DFT results

According to GGA-PBE, a 2D sheet of TaSe2 (tantalum(IV) selenide) has a WF of 5.38 eV. At the GGA-PBE level, Hf4PdCd (C2/m) shows an a-axis lattice constant of 12.26 angstrom, a b-axis length of 3.243 angstrom, a c of 6.501 angstrom, a density of 12.41 g/cm^3, an average nearest-neighbor distance ⟨dNN⟩ of 2.978 angstrom and a β angle of the conventional unit cell of 105.0 degrees. According to r²SCAN, a Sc2GaN3(110) slab (I4/mmm) (8.8 Å film) has an ionization potential of 3.99 eV. At the PBEsol+D3(BJ) level, a 2D sheet of InTe (indium(II) telluride) (R3m) (1 layer) shows an ionization potential of 5.51 eV.